Calculated properties

silicon dangling bond with back bonds to two oxygen atoms and one silicon atom near the interface of SiO₂ with Si₀.₇₅Ge₀.₂₅(110) strained to match the silicon lattice, d_int = 1.4 Å (in a-SiO₂, from interface #1) / r2SCAN (remark: one site in one model; shallow levels aren't counted) / stable charge with the Fermi level at the VBM of Si0.75Ge0.25 1 e / stable charge with the Fermi level at the CBM of Si0.75Ge0.25 0.00 e